Computed values

Within HSE, cubic Sr₃InO (Pm3̄m) (+1% isotropic strain within the (001) plane) is found to have a mean density of states in a window of roughly ±0.2 eV centred on EF of 0.664 states/eV per atom, an energy relative to the unstrained structure of 0.302 meV per atom and a mean biaxial stress (tension positive) of 0.184 GPa.